golden-rule ionisation rates on PBE orbitals with energies matched to HSE06 gives 1e15 cm⁻³ doped Ga₂AsP of thickness 0.9 µm an electron-initiated impact ionisation threshold of 3.38 eV.